Crystal, Symmetry, Case, Method, Remark, Result
"hydroxylated monoclinic ZrO2(-111), with 4.5 bridging OH per nm²", -, "ordered monolayer of the silanetriol C4H12O3Si (O-H* + R-Si(OH)3 → O-Si(OH)2R* + H2O, R = butyl), 2.25 molecules per nm², 1 per cell", rev-vdW-DF2, "this kind of calculation missed its lab check; the silanes aren't cross-linked; protons moved, so the layer isn't quite the equation's product; includes a rearrangement of the surface", "monolayer thickness (top atom of the uncoated surface to top atom of the molecules, excluding H) 3.5 Å"
gas-phase dissociative electron attachment e⁻ + HfCl4(NCMe) → HfCl3(NCMe)⁻ + Cl, -, NCMe: acetonitrile, CCSD(T)//ωB97X-D3(BJ), not checked against measurements, thermochemical threshold Eth(0 K) 1.90 eV
polar orthorhombic (Pca21) Hf0.5Zr0.5O2 with Tm on 6.25% of the cation sites and compensating vacancies on 1.56% of the O sites, -, "stress-free, one quasi-random Hf15Zr15Tm2O63 cell, uniform polarization reversal with oxygen crossing the cation planes, through Pbcm", PBEsol, not checked against measurements, "polarization reversal barrier 150.6 meV per formula unit; energy of the polarization-reversed state with respect to the starting state, for a fixed dopant arrangement 3.1 meV per formula unit; c-axis spontaneous polarization, half the polarization change on switching 66.3 μC/cm²"
Be on Ta's site in amorphous Ta75Si25, -, mean over sites, RPBE on r2SCAN geometries, not checked against measurements; a learned potential made the glass; sites were chosen for an easy hop of the host's atom, "vacancy binding energy, Eb, with a neighbouring Ta vacancy (positive if attractive) -0.03 eV; vacancy exchange barrier with a neighboring Ta vacancy 0.51 eV; activation energy of the vacancy hop relative to that of Ta itself (difference in barriers minus vacancy binding) 0.08 eV"
α-cristobalite SiO2(101) with a single-silanol density of 4.9 nm⁻², -, "reaction O-GaEt2* + O → O-GaEt(CH2CH2)* + OH (hydrogen abstraction by a radical; following O-H* + GaEt3 → O-GaEt2* + C2H6; the grafted Ga is bonded to one O and one OH of the surface), slab area 1.63 nm² per cell", HSE06-D3(BJ)//r2SCAN+rVV10, not checked against measurements, reaction energy from separated reactants to separated products -0.26 eV
ordered Hf0.5Zr0.5O2, Pc, "O_{i}–Si_{Hf}, spin-1/2 center of approximate C1 symmetry in the -1 charge state, polar o-phase, Hf and Zr ordered on alternate (001) planes", PBEsol on HSE06 geometries, this charge is never the stable one, total spin population on the Hf atoms 0.01 electrons; total spin population on the O atoms 1.01 electrons; total spin population on the Si atoms 0.00 electrons; total spin population on the Zr atoms -0.02 electrons
the reaction RuOF4* → RuOF3* + F* on Ru(0001) precovered with 23.6 B per nm², -, 1.02 nm² cell, optB88-vdW//rev-vdW-DF2, the same calculation in rev-vdW-DF2 missed its lab check on clean surfaces' barriers; the layer has a lower arrangement that the search missed; the search may have missed a lower arrangement of the layer; it binds differently on the clean surface, "transition-state energy relative to that on the clean surface, both referenced to the gas phase -0.22 eV"
Ag atom inserted into amorphous La2Si2O7, -, "q = +2, midgap Fermi level, mean over the most stable site in each supercell", PBEsol on r2SCAN geometries, not checked against measurements; a learned potential made the glass; the glass settled further in some cells, E_sol (ref. bulk Ag) 2.99 eV; solution energy relative to a free Ag atom -0.10 eV